Zr4IrCu [I422, #97] was studied in DFT-r2SCAN, where its avg. Bader vol. (Zr) equals 18.4 Å³, its avg. Bader vol. (Ir) equals 25.5 Å³ and its avg. Bader vol. (Cu) equals 17.5 Å³.

Within DFT-r2SCAN, NdPdCd2 [Cmcm, #63] is found to have an interband imaginary permittivity ε″ at 0.5 eV of 57, an interband imaginary permittivity ε″ at 0.75 eV of 39, an interband imaginary permittivity ε″ at 1 eV of 34, an interband imaginary permittivity ε″ at 1.25 eV of 26, an interband imaginary permittivity ε″ at 1.5 eV of 21 and an interband imaginary permittivity ε″ at 2 eV of 24.

Within DFT-r2SCAN, NiIn3 [Pnma, #62] is found to have an avg. Bader vol. (Ni) of 15.6 Å³ and an avg. Bader vol. (In) of 21.4 Å³.

Within DFT-r2SCAN, V2Ir3Pt3 [Pm, #6] is found to have a Fermi-level density of states of 0.69 per eV per atom.

C10H7NS [P-1] was studied in r2SCAN+rVV10, where its B/G ratio equals 2.32, its longitudinal elastic wave velocity (vl) equals 3.52 km s⁻¹, its transverse sound velocity equals 1.84 km s⁻¹, its average elastic wave velocity vm equals 2.06 km s⁻¹, its Debye temperature θD equals 278 K and its minimum lattice thermal conductivity equals 0.82 W/m·K.

Cu4I2BrCl [I-42m, #121] was studied in DFT-r2SCAN, where its volume equals 24.1 Å³ per atom.

Within DFT-r2SCAN, CuCr5Se8 [F-43m, #216] is found to have a Cu magnetic moment of -0.16 μ_B.

C3H3CsN2O3S [P21/c] was studied in r2SCAN+rVV10, where its energy above the convex hull equals 215 meV per atom, its E_coh equals 4.68 eV atom⁻¹ and its ρ_calc equals 2.76 g/cm³.

Ba2Pd2Zn [Immm] was studied in DFT-r2SCAN, where its volume equals 26.7 Å³ per atom.

La2Pt3AgZn4 [P-4m2, #115] was studied in DFT-r2SCAN, where its formation energy equals -0.74 eV atom⁻¹.

Within DFT-HSE06, Sc2CoAuC [P4/mmm, #123] is found to have a calculated bandgap of 0.00 eV.

Within r2SCAN+rVV10, AuInSe2 [I-42m] is found to have a valence-band separation Ev1 − Ev2 of 0.45 eV.

Within r2SCAN+U, cobalt dititanate [C2/c, #15] is found to have an avg. Bader vol. (Co) of 9.1 Å³, an avg. Bader vol. (Ti) of 7.0 Å³ and an avg. Bader vol. (O) of 12.4 Å³.

FePdBr5 [C2/c, #15] was studied in r2SCAN+U+rVV10 shifted to the HSE06 gap, where its calculated offset of the absorption onset above the band gap equals 0.26 eV, its energy at which direct absorption first reaches 10 per micrometre equals 2.23 eV, its direct optical absorption coefficient α at λ = 589 nm equals 5.6 per μm and its photovoltaic efficiency limit of a 0.5 μm film from direct optical transitions equals 24.4 %.

ZrPt6Zn [P4/mmm, #123] was studied in DFT-r2SCAN, where its average interband contribution to Im(ε) in the 800–2500 nm range equals 31.

Within r2SCAN+rVV10, C7H15NaO7Te [P21, #4] is found to have a shear modulus G of 10.2 GPa, an elastic modulus (E) of 26.1 GPa, a Poisson's ratio (μ) of 0.28, a ρ_calc of 2.12 g/cm³, a bulk modulus of 19.4 GPa and a universal elastic anisotropy (AU) of 0.37.